Calculated properties

Crystal & Space group & Method & Result \\
\hline
Ca$_{4}$Pd$_{5}$P$_{5}$ & No. 63 & r2SCAN meta-GGA & number of 4d electrons per palladium atom in filled states 9.3; palladium 4d band centre (filled states only, Fermi level at zero) -3.49 eV; number of 3p electrons per phosphorus atom in filled states 4.1; phosphorus 3p band centre (filled states only, Fermi level at zero) -3.62 eV \\
PrIrGe & No. 62 & r2SCAN meta-GGA & number of 4p electrons per germanium atom in filled states 2.8; germanium 4p band centre (filled states only, Fermi level at zero) -3.49 eV \\
HfTi$_{2}$Ni$_{3}$PdAs$_{4}$ & No. 6 & r2SCAN meta-GGA & number of 5d electrons per hafnium atom in filled states 3.3; hafnium 5d band centre (filled states only, Fermi level at zero) -3.34 eV; number of 3d electrons per titanium atom in filled states 2.9; titanium 3d band centre (filled states only, Fermi level at zero) -2.30 eV; number of 3d electrons per nickel atom in filled states 8.9; nickel 3d band centre (filled states only, Fermi level at zero) -2.23 eV \\
C$_{12}$H$_{8}$FeMoN$_{2}$O$_{4}$ & No. 11 & r²SCAN+rVV10 & number of 4d electrons per molybdenum atom in filled states 3.5; centroid of the occupied Mo 4d PDOS (E$_{VBM}$ = 0) -6.40 eV; number of 2p electrons per carbon atom in filled states 2.5; centroid of the occupied C 2p PDOS (E$_{VBM}$ = 0) -6.52 eV; number of 2p electrons per oxygen atom in filled states 4.8; centroid of the occupied O 2p PDOS (E$_{VBM}$ = 0) -4.87 eV \\
Ba$_{4}$Au$_{5}$Ge$_{3}$ & No. 8 & r2SCAN meta-GGA & number of 5p electrons per barium atom in filled states 6.0; barium 5p band centre (filled states only, Fermi level at zero) -13.83 eV; number of 5d electrons per gold atom in filled states 9.8; gold 5d band centre (filled states only, Fermi level at zero) -4.59 eV; number of 4s electrons per germanium atom in filled states 1.7; germanium 4s band centre (filled states only, Fermi level at zero) -8.20 eV \\
ZrCu$_{2}$Ge$_{2}$ & No. 139 & r2SCAN meta-GGA & number of 4d electrons per zirconium atom in filled states 3.2; zirconium 4d band centre (filled states only, Fermi level at zero) -2.68 eV; number of 3d electrons per copper atom in filled states 9.7; copper 3d band centre (filled states only, Fermi level at zero) -4.15 eV; number of 4s electrons per germanium atom in filled states 1.4; germanium 4s band centre (filled states only, Fermi level at zero) -10.19 eV \\
KAc$_{2}$RuO$_{5}$ & No. 127 & r2SCAN meta-GGA & number of 3p electrons per potassium atom in filled states 5.9; centroid of the occupied K 3p PDOS (E$_{VBM}$ = 0) -13.18 eV; number of 6d electrons per actinium atom in filled states 1.1; centroid of the occupied Ac 6d PDOS (E$_{VBM}$ = 0) -2.76 eV; number of 5f electrons per actinium atom in filled states 0.4; centroid of the occupied Ac 5f PDOS (E$_{VBM}$ = 0) -2.22 eV \\
Ca2Ag5Ga3 & Cmc21 & r2SCAN meta-GGA & number of 4d electrons per silver atom in filled states 9.8; silver 4d band centre (filled states only, Fermi level at zero) -5.13 eV; number of 4s electrons per gallium atom in filled states 1.5; gallium 4s band centre (filled states only, Fermi level at zero) -6.26 eV; number of 4p electrons per gallium atom in filled states 2.8; gallium 4p band centre (filled states only, Fermi level at zero) -2.45 eV \\
Na$_{2}$CeScCl$_{8}$ & No. 10 & r²SCAN+U & number of 5d electrons per cerium atom in filled states 1.5; number of 4f electrons per cerium atom in filled states 1.2; centroid of the occupied Ce 4f PDOS (E$_{VBM}$ = 0) -0.19 eV; number of 3d electrons per scandium atom in filled states 1.4; number of 3p electrons per chlorine atom in filled states 5.5; centroid of the occupied Cl 3p PDOS (E$_{VBM}$ = 0) -2.88 eV \\
C$_{15}$H$_{11}$Br$_{2}$CuN$_{2}$O & No. 2 & r²SCAN+rVV10 & number of 2p electrons per nitrogen atom in filled states 3.2; centroid of the occupied N 2p PDOS (E$_{VBM}$ = 0) -6.32 eV; number of 1s electrons per hydrogen atom in filled states 0.7; centroid of the occupied H 1s PDOS (E$_{VBM}$ = 0) -6.78 eV; number of 3d electrons per copper atom in filled states 9.7; centroid of the occupied Cu 3d PDOS (E$_{VBM}$ = 0) -1.28 eV \\
GaGeCl & Cmcm & r²SCAN+rVV10 & number of 4s electrons per gallium atom in filled states 1.1; centroid of the occupied Ga 4s PDOS (E$_{VBM}$ = 0) -6.79 eV; number of 4p electrons per gallium atom in filled states 1.4; number of 4s electrons per germanium atom in filled states 1.2; centroid of the occupied Ge 4s PDOS (E$_{VBM}$ = 0) -9.11 eV; number of 4p electrons per germanium atom in filled states 2.8 \\
Rb$_{3}$La$_{2}$NdS$_{6}$ & No. 12 & r²SCAN+rVV10 & number of 3p electrons per sulfur atom in filled states 4.9; centroid of the occupied S 3p PDOS (E$_{VBM}$ = 0) -1.00 eV \\
SrLa2YCo & P4/mmm & r2SCAN meta-GGA & number of 5d electrons per lanthanum atom in filled states 2.5; lanthanum 5d band centre (filled states only, Fermi level at zero) -1.43 eV; number of 4f electrons per lanthanum atom in filled states 0.2; lanthanum 4f band centre (filled states only, Fermi level at zero) -1.15 eV; number of 4d electrons per yttrium atom in filled states 1.8; yttrium 4d band centre (filled states only, Fermi level at zero) -1.19 eV \\
Sr2Ir2Zn & Immm & r2SCAN meta-GGA & number of 5d electrons per iridium atom in filled states 8.5; iridium 5d band centre (filled states only, Fermi level at zero) -2.39 eV; number of 3d electrons per zinc atom in filled states 10; zinc 3d band centre (filled states only, Fermi level at zero) -7.31 eV \\
LaCuZn & No. 62 & r2SCAN meta-GGA & number of 3d electrons per zinc atom in filled states 9.9; zinc 3d band centre (filled states only, Fermi level at zero) -7.29 eV \\
ordered TaW$_{0.75}$Mo$_{0.25}$ & No. 47 & r2SCAN meta-GGA & number of 5d electrons per tantalum atom in filled states 4.0; tantalum 5d band centre (filled states only, Fermi level at zero) -2.09 eV; number of 5d electrons per tungsten atom in filled states 5.0; tungsten 5d band centre (filled states only, Fermi level at zero) -2.02 eV; number of 4d electrons per molybdenum atom in filled states 5.3; molybdenum 4d band centre (filled states only, Fermi level at zero) -1.95 eV \\
Y$_{2}$Ir$_{3}$ZnGa$_{4}$ & No. 115 & r2SCAN meta-GGA & number of 4s electrons per gallium atom in filled states 1.2; gallium 4s band centre (filled states only, Fermi level at zero) -7.26 eV; number of 4p electrons per gallium atom in filled states 2.3; gallium 4p band centre (filled states only, Fermi level at zero) -3.59 eV \\
Pt$_{2}$In$_{14}$Ga$_{3}$O$_{8}$F$_{15}$ & No. 148 & r2SCAN meta-GGA & number of 4s electrons per gallium atom in filled states 0.5; centroid of the occupied Ga 4s PDOS (E$_{VBM}$ = 0) -6.74 eV; number of 4p electrons per gallium atom in filled states 0.7; centroid of the occupied Ga 4p PDOS (E$_{VBM}$ = 0) -4.65 eV; number of 2p electrons per oxygen atom in filled states 4.9; centroid of the occupied O 2p PDOS (E$_{VBM}$ = 0) -3.37 eV \\
SrCaCdBiAs & No. 36 & r²SCAN+rVV10 & number of 4s electrons per arsenic atom in filled states 1.8; centroid of the occupied As 4s PDOS (E$_{VBM}$ = 0) -10.72 eV; number of 4p electrons per arsenic atom in filled states 4.8; centroid of the occupied As 4p PDOS (E$_{VBM}$ = 0) -2.42 eV \\
Tl$_{2}$Ba$_{2}$AgO$_{6}$ & No. 12 & r2SCAN meta-GGA & number of 6s electrons per thallium atom in filled states 1.0; thallium 6s band centre (filled states only, Fermi level at zero) -7.08 eV; number of 6p electrons per thallium atom in filled states 0.7; thallium 6p band centre (filled states only, Fermi level at zero) -4.49 eV; number of 4d electrons per silver atom in filled states 9.3; silver 4d band centre (filled states only, Fermi level at zero) -4.44 eV \\
C$_{10}$H$_{11}$BrO & No. 4 & r²SCAN+rVV10 & number of 2p electrons per carbon atom in filled states 2.9; centroid of the occupied C 2p PDOS (E$_{VBM}$ = 0) -4.34 eV; number of 1s electrons per hydrogen atom in filled states 0.7; centroid of the occupied H 1s PDOS (E$_{VBM}$ = 0) -5.11 eV; number of 2p electrons per oxygen atom in filled states 4.8; centroid of the occupied O 2p PDOS (E$_{VBM}$ = 0) -3.61 eV \\
ordered Hf$_{0.5}$Ti$_{0.5}$Ge$_{2}$ & No. 38 & r2SCAN meta-GGA & number of 4p electrons per germanium atom in filled states 2.8; germanium 4p band centre (filled states only, Fermi level at zero) -4.21 eV \\
C$_{5}$H$_{10}$F$_{2}$N$_{2}$ & No. 15 & r²SCAN+rVV10 & number of 2p electrons per carbon atom in filled states 2.7; centroid of the occupied C 2p PDOS (E$_{VBM}$ = 0) -5.50 eV; number of 1s electrons per hydrogen atom in filled states 0.7; centroid of the occupied H 1s PDOS (E$_{VBM}$ = 0) -5.16 eV; number of 2p electrons per nitrogen atom in filled states 3.3; centroid of the occupied N 2p PDOS (E$_{VBM}$ = 0) -4.02 eV \\
UNpBr$_{6}$ & No. 12 & r²SCAN+rVV10 & number of 4p electrons per bromine atom in filled states 5.3; centroid of the occupied Br 4p PDOS (E$_{VBM}$ = 0) -3.93 eV \\
C18H14BrN3O2 & P-1 & r²SCAN+rVV10 & number of 2p electrons per nitrogen atom in filled states 3.1; centroid of the occupied N 2p PDOS (E$_{VBM}$ = 0) -5.63 eV; number of 4p electrons per bromine atom in filled states 5.0; centroid of the occupied Br 4p PDOS (E$_{VBM}$ = 0) -2.70 eV \\
Ba3ZnB5O10(PO4) (BZBP) & Pmn2_1, orthorhombic & r2SCAN meta-GGA & number of 5p electrons per barium atom in filled states 5.9; centroid of the occupied Ba 5p PDOS (E$_{VBM}$ = 0) -10.39 eV; number of 3d electrons per zinc atom in filled states 9.9; centroid of the occupied Zn 3d PDOS (E$_{VBM}$ = 0) -3.55 eV; number of 2p electrons per boron atom in filled states 1.1; centroid of the occupied B 2p PDOS (E$_{VBM}$ = 0) -5.02 eV \\
Mn2Pd5Ga & Pbam & r2SCAN meta-GGA & number of 3d electrons per manganese atom in filled states 5.4; manganese 3d band centre (filled states only, Fermi level at zero) -3.21 eV; number of 4d electrons per palladium atom in filled states 9.4; palladium 4d band centre (filled states only, Fermi level at zero) -3.15 eV; number of 4s electrons per gallium atom in filled states 1.2; gallium 4s band centre (filled states only, Fermi level at zero) -7.30 eV \\
Sc$_{2}$Au & No. 189 & r2SCAN meta-GGA & number of 3d electrons per scandium atom in filled states 1.9; scandium 3d band centre (filled states only, Fermi level at zero) -1.70 eV; number of 5d electrons per gold atom in filled states 9.5; gold 5d band centre (filled states only, Fermi level at zero) -5.45 eV \\
KBaLaF$_{6}$ & No. 174 & r2SCAN meta-GGA & number of 4f electrons per lanthanum atom in filled states 0.2; centroid of the occupied La 4f PDOS (E$_{VBM}$ = 0) -0.99 eV; number of 2p electrons per fluorine atom in filled states 5.7; centroid of the occupied F 2p PDOS (E$_{VBM}$ = 0) -0.86 eV \\
Na4Np3PuS8 & R-3m & r2SCAN meta-GGA & number of 6d electrons per neptunium atom in filled states 1.9; number of 5f electrons per neptunium atom in filled states 4.2; centroid of the occupied Np 5f PDOS (E$_{VBM}$ = 0) -0.83 eV; number of 6d electrons per plutonium atom in filled states 2.0; number of 5f electrons per plutonium atom in filled states 5.3; centroid of the occupied Pu 5f PDOS (E$_{VBM}$ = 0) -1.04 eV \\
Tl8USe6 (thallium uranium selenide) & R-3 & r²SCAN+rVV10 & number of 4p electrons per selenium atom in filled states 4.4; centroid of the occupied Se 4p PDOS (E$_{VBM}$ = 0) -2.40 eV \\
EuSiTeO$_{6}$ & No. 149 & r2SCAN meta-GGA & number of 5s electrons per tellurium atom in filled states 0.9; tellurium 5s band centre (filled states only, Fermi level at zero) -13.23 eV; number of 5p electrons per tellurium atom in filled states 1.3; tellurium 5p band centre (filled states only, Fermi level at zero) -9.16 eV; number of 2p electrons per oxygen atom in filled states 4.8; oxygen 2p band centre (filled states only, Fermi level at zero) -6.32 eV \\